ScLiI4 in C2/m, No. 12, isolated sheet, 4 ML by HSE06+D3 (remark: doubtful) => hole effective mass (harmonic mean over directions) 0.811 mₑ
CdCu2GeSe2S2 in Fmm2, No. 42 by r2SCAN => hole effective mass (harmonic mean over directions) 0.453 mₑ, median energy of optical excitations 4.104 eV, excess enthalpy over a mechanical mixture of I-42m Cu2CdGeSe4 and I-42m Cu2CdGeS4 7.016 meV per atom
BeTlSbCl6 in P3, sheet, 2 layers by r2SCAN => hole effective mass (harmonic mean over directions) 4.383 mₑ
PdBa2Te in Imma, No. 74 by PBEsol => hole effective mass (harmonic mean over directions) 0.351 mₑ
GaAl3Sb2As2 in Amm2, No. 38 by mTASK => hole effective mass (harmonic mean over directions) 0.301 mₑ
Pb3CdS4 in Imm2 by SG4 => hole effective mass (harmonic mean over directions) 0.287 mₑ
Cu4Si2SeS5 in Cm, No. 8 by r2SCAN => hole effective mass (harmonic mean over directions) 0.757 mₑ, excess enthalpy over a mechanical mixture of Cmc21 Cu2SiS3 and Cmc21 Cu2SiSe3 1.232 meV per atom
GaAl3Si2O10 in Cm, No. 8 by r2SCAN (remark: doubtful: two programs disagree under PBEsol) => hole effective mass (harmonic mean over directions) 2.696 mₑ
Al3Ga3P5As in P1 by r2SCAN+D3(BJ)-ATM => hole effective mass (harmonic mean over directions) 0.286 mₑ, excess enthalpy over a mechanical mixture of C2 Ga6P5As and C2 Al6P5As 3.831 meV per atom
yttrium sesquiselenide in C2/c, No. 15 by r2SCAN (remark: doubtful) => hole effective mass (harmonic mean over directions) 0.501 mₑ
IrCuS2 in P21/m, No. 11 by r2SCAN (remark: doubtful) => hole effective mass (harmonic mean over directions) 0.729 mₑ
YInGaN3 in P21 by SCAN+rVV10 (remark: doubtful) => hole effective mass (harmonic mean over directions) 1.685 mₑ
digallium pentatelluride in C2/m, No. 12 by r2SCAN+D3(BJ) => hole effective mass (harmonic mean over directions) 0.296 mₑ, Hill-averaged shear modulus GH 13.71 GPa, Hill-averaged Young's modulus 33.52 GPa, Poisson's ratio νH in the Hill approximation 0.223
Cs4Se2TeS3 in P1, No. 1 by r2SCAN (remark: doubtful) => hole effective mass (harmonic mean over directions) 2.659 mₑ
RhCsSe2 in R-3m, No. 166 by HSE06 (remark: doubtful) => hole effective mass (harmonic mean over directions) 0.517 mₑ
Bi2PbTeSe3 in P2/m, No. 10 by r2SCAN+rVV10 => hole effective mass (harmonic mean over directions) 0.224 mₑ, excess enthalpy over a mechanical mixture of R-3m PbBi2Te4 and R-3m PbBi2Se4 -8.986 meV per atom
PbAt2 in P63mc, No. 186, isolated sheet, 1L nanosheet by r2SCAN+rVV10 => hole effective mass (harmonic mean over directions) 0.970 mₑ
Pb8Se5STe2 in F222, No. 22 by vdW-DF-cx (remark: doubtful) => hole effective mass (harmonic mean over directions) 0.116 mₑ
Al4InAs3Sb2 in C2, No. 5 by r2SCAN => hole effective mass (harmonic mean over directions) 0.217 mₑ
SiAsS in P-1, sheet, 4 layers by LDA (remark: doubtful: the cell may not be fully relaxed) => hole effective mass (harmonic mean over directions) 1.742 mₑ
Cu4Ac4O4SeS3 in I4mm, No. 107 by r2SCAN => hole effective mass (harmonic mean over directions) 0.804 mₑ
SrLiP in Pnma, No. 62 by PBEsol => hole effective mass (harmonic mean over directions) 0.363 mₑ, Hill-averaged shear modulus GH 31.84 GPa, Hill-averaged Young's modulus 77.55 GPa, frequency of the highest optical mode at Γ in the computed cell 379.2 1/cm, Poisson's ratio νH in the Hill approximation 0.218, longitudinal acoustic velocity (polycrystalline average) 5.167 km s⁻¹
Li2SiTeSe2 in Cmc21, No. 36 by r2SCAN (remark: doubtful) => hole effective mass (harmonic mean over directions) 0.537 mₑ
Pb2SSe, sheet by GLLB-SC => hole effective mass (harmonic mean over directions) 0.305 mₑ